Computed values

Crystal, Space group, Case, Method, Remark, Result
the reaction N2H4* → NH2NH* + H* on Ir(111) precovered with 13.6 F per nm², -, 1.03 nm² cell, RPBE//rev-vdW-DF2, -, "forward barrier Ea,fwd, referenced to the adsorbed reactant 2.38 eV; reverse activation barrier from the separately adsorbed products 1.27 eV; transition-state energy relative to that on the clean surface, both referenced to the gas phase -0.71 eV"
Σ27 (115)[1-10] symmetric tilt grain boundary in bcc Mo, -, -, DFT-PBEsol, the same calculation in r2SCAN missed its lab check, GB energy 2.244 J m-2
alpha-quartz SiO2, P3221, "interstitial N, net spin 0 μB at charge +1 and 1 μB at charge 0", DFT-HSE06, -, (+1/0) charge transition level above the VBM 2.31 eV; (+1/0) charge transition level below the CBM 5.51 eV
"AlN(0001), with NH2 on three in four of the top Al atoms and NH3 on the rest", -, "MoO2Cl2 adsorbed, 1.00 nm² cell", transition-state theory on optB88-vdW//r2SCAN+rVV10, not checked against measurements; includes a surface proton's move; the polar slab has an unscreened field, Arrhenius activation energy for molecular desorption (250 °C) 0.67 eV; log10 of the rate constant for non-dissociative desorption in s⁻¹ at 150 °C 11.3; log10 of the rate constant for non-dissociative desorption in s⁻¹ at 250 °C 12.9
pristine ruthenium (0001) substrate, -, "C atom (bonded to H and 2 C, and to Ru of the surface; one of 5 alike) of intact adsorbed benzaldehyde, areal coverage of 0.99 per square nanometer", PBEsol ΔSCF on r2SCAN+rVV10 geometries, "its lab check passed, but had no case like this", Fermi-referenced C 1s XPS binding energy calibrated to a single measured peak 284.40 eV
amorphous InGaZnO4, -, "In atom (with a share of the trapped electrons; neighbours O at 2.12, 2.15 and 2.19 Å; nearest metal Zn at 2.63 Å; 3.6 Å from the defect) at interstitial H (charge -1; as a hydroxyl; nearest metals Ga at 2.2 Å, Zn at 2.4 Å, Ga at 2.4 Å, In at 2.9 Å and Ga at 3.0 Å)", r2SCAN ΔSCF, "not checked against measurements; a learned potential made the glass; metals trap two of the electrons, and in HSE06 such forms are almost never as stable as charge +1; includes a lasting rearrangement of the glass; without the cell's charged background, about 0.2 eV higher per unit of positive charge", In 3d core-level shift (CLS) from the mean In binding energy in the pristine film -0.42 eV
one Bi atom on a free-standing pristine PtSe2 monolayer with the octahedral 1T structure, -, TS for passing through the sheet, r2SCAN+rVV10, -, out-of-plane distance from the centre plane of the sheet 0.73 Å; QTAIM charge of Bi 1.06 e; local magnetic moment on the Bi atom from Hirshfeld partitioning 0.04 μB; net spin moment 1 μB; shortest Bi–Se distance d_min 2.61 Å; shortest Bi–Pt distance d_min 2.66 Å
silver–cesium neutral-atom pair in isolation, -, "lowest-lying state found, unrestricted orbitals", scalar-relativistic r2SCAN, -, expectation value of S² at a separation of 0.35 Å 0.00; expectation value of S² at a separation of 0.4 Å 0.00; expectation value of S² at a separation of 0.45 Å 0.00; expectation value of S² at a separation of 0.5 Å 0.00; expectation value of S² at a separation of 0.6 Å 3.01; expectation value of S² at a separation of 0.7 Å 6.01
cubic diamond (C), -, "Ti substitutional (Ti_{C}), lowest-energy configuration for each charge state", DFT-HSE06, -, "thermodynamic transition level ε(0/-1) relative to the valence band maximum at a hydrostatic volumetric strain of -1.5% 4.257 eV; thermodynamic transition level ε(0/-1) relative to the valence band maximum at a hydrostatic volumetric strain of +1.5% 4.139 eV; defect level (0/-1) above Ev with -2% biaxial strain in the (001) plane, in the energetically preferred orientation 4.029 eV; defect level (0/-1) above Ev with +2% biaxial strain in the (001) plane, in the energetically preferred orientation 3.699 eV; (0/-1) charge transition level above the VBM at -1% strain under uniaxial stress along [110], most favorable defect orientation 4.238 eV; (0/-1) charge transition level above the VBM at +1% strain under uniaxial stress along [110], most favorable defect orientation 4.177 eV"
tetragonal (P42/nmc) Hf0.5Zr0.5O2:Sc with Sc at a cation-site fraction of 6.25% and compensating V_O at an O-site fraction of 1.56%, -, "polar-phase (001) in-plane lattice, ε∥ = -2%, this phase in its lowest-energy epitaxial orientation, single quasirandom Hf15Zr15Sc2O63 supercell", r2SCAN+rVV10, -, effective coordination number of oxygen 3.5; mean bond length at O sites 2.142 Å
the reaction BH3* + Cl* → BH2* + HCl* on Rh(111) precovered with 4.0 Cl per nm², -, 1.01 nm² cell, harmonic transition-state theory on rev-vdW-DF2, "this method missed its lab check on clean surfaces' barriers; an adsorbed state may be short-lived; only an estimate, as no saddle converged", "lg(k_rev/s⁻¹) at 300 °C, site-normalised, unit coverages 11.8"
Ge(001)-(2×1) with all other surface sites capped by Cl, -, "reaction SiH4(g) → SiH3* + H* (dissociative adsorption) at the two atoms of one dimer (bare Ge and bare Ge), surface cell area 2.56 nm²", r2SCAN+rVV10, -, "change in the transition-state energy on including ZPE, versus separated reactants -0.01 eV; zero-point vibrational energy (ZPVE) correction to the reaction energy of the product relative to the separated reactants 0.05 eV"
unsupported 6-cation-layer HfO2 (010) slab cleaved from the monoclinic P21/c phase, -, "pristine surfaces, 2D lattice optimized, areas of the initial as-cut cell", r2SCAN+rVV10, not checked against measurements, surface energy per unit area (mean of both faces) 1.74 J m-2; energy with respect to the bulk monoclinic (P21/c) phase 477.7 meV per cation; abs. face-to-face vacuum-level offset 0.00 eV
anatase cell of 16 TiO2 units with strontium replacing 1 of the titanium atoms and 2 H in the interstices, -, "lowest-energy configuration found, relaxed to zero stress, space group C2, parent anatase axes with a ≤ b, single domain at 0 K and constant strain", DFT (LDA), the same calculation in r2SCAN+rVV10 missed its lab check, orientationally averaged static dielectric constant 34.7; static κ along the a axis 39.4; static permittivity εb 39.4; c-axis static dielectric constant 25.5
reaction Rh(C2H4)2Cp(g) + AlCl3(g) + 2 H2(g) → RhAl(s) + CpH(g) + 2 C2H4(g) + 3 HCl(g), -, -, rev-vdW-DF2, "this method missed its lab check, putting depositions too far uphill", "reaction energy without zero-point or thermal corrections 1.18 eV; Gibbs reaction energy at 200 °C, all gases at 1 bar each -0.34 eV; Gibbs reaction energy at 300 °C, all gases at 1 bar each -0.65 eV; Gibbs reaction energy at 400 °C, all gases at 1 bar each -0.95 eV"
MgO(s), Fm-3m, etch reaction MgO(s) + 2 HCOOH(g) → Mg(HCOO)2(g) + H2O(g), ωB97M-V//r2SCAN+rVV10, only r2SCAN+rVV10 has a lab check's verdict, "overall reaction energy, normalised to the number of atoms removed 1.04 eV"
amorphous hydrogenated silicon carbonitride (a-SiCN:H) containing 39 at.% hydrogen (Si36N22C28H54 model), -, "reaction Si-N + HBr → Si-Br + H-N of one molecule with one Si-N bond, for cleavage of one typical 1.76 Å bond between the Si under attack (bound to 1 H, 1 N, 2 C) and the departing N (bound to 3 Si, at 106° and 117° to that bond)", PBE0-D3(BJ) on r2SCAN+rVV10 geometries, "barely checked against measurements; the glass is a bond-switching model; probably about 0.2 eV too low, to judge by coupled cluster on molecules; the highest of 2 saddles; next to no barrier is left with zero-point energy", barrier to reaction from the molecule's energetically most favourable state beside the bond 0.02 eV
bare C54-TiSi2(001), -, "Si atom (in H7NSi3; bonded to 2 H and N, and to Si and Ti of the surface) of reacted trisilylamine (split into H8NSi3 (on Si and Ti) and H (on Si and Ti)), coverage 0.64 per nm²", RPBE ΔSCF on r2SCAN+rVV10 geometries, "its lab check passed, but had no case like this; the thin slab distorts; the surface is metastable, as it has a lower form; other products may be lower", Fermi-referenced Si 2p3/2 XPS binding energy calibrated to a single measured peak 100.61 eV; Si 2p3/2 chemical shift referenced to the substrate's own Si 2p3/2 line 1.53 eV
decomposition of adsorbed OCH(O)NCHO to adsorbed NCHO and adsorbed HCOO on the Cu(111) surface, -, -, harmonic transition-state theory on rev-vdW-DF2, this method missed its lab check on barriers, "log10(kf/s⁻¹) at 200 °C 8.7; log10(kf/s⁻¹) at 300 °C 9.6; log10(kf/s⁻¹) at 400 °C 10.2; lg(k_rev/s⁻¹) at 300 °C, site-normalised, unit coverages 3.5"
product complex for the gas-phase ligand-exchange reaction SiHCl3 + Al(CH3)3 → SiHCl2CH3 + Al(CH3)2Cl, -, total electron spin 0, PW6B95-D3(BJ)//ωB97X-D3(BJ), not checked against measurements, relative enthalpy at 298 K (vs. separated reactants) -131.8 kJ/mol
"indium gallium oxide (amorphous, 2 In per 1 Ga)", -, "O atom (bonded to 2 In and 1 Ga; 3.57 Å from the defect) at an O vacancy (charge 0; the missing O was bonded to 1 In and 2 Ga; nearest metals In at 1.7 Å, Ga at 1.8 Å, Ga at 2.5 Å, Ga at 3.3 Å and In at 3.4 Å)", LAK on r2SCAN geometries, such values missed their lab check; a learned potential made the glass; includes a lasting rearrangement of the glass, ¹⁷O NMR quadrupolar coupling parameter C_Q -5.09 MHz
monoclinic As2Te3, -, "W on the As site (W_{As}), 4i site, CN = 6 (Te), mean d = 2.87 Å", r2SCAN+rVV10, the spin is unsure, number of unpaired spins in charge state +3 0.0; number of unpaired spins in charge state +2 1; number of unpaired spins in charge state +1 2
InAs, P63mc, "slip by 1/3[-12-10] on (10-10), between atomic planes 1.24 Å apart, between its closer planes", PBEsol on r2SCAN geometries, not checked against measurements, unstable SFE with out-of-plane relaxation only 1468 mJ/m²
an extra Ge atom in fluorosilicate glass (SiOF) with 7% F, -, "charge 0, mean over cells' lowest sites", DFT-r2SCAN, not checked against measurements; the glass is a bond-switching model, solution energy with respect to elemental bulk Ge 3.03 eV; dissolution energy with respect to a free Ge atom -0.85 eV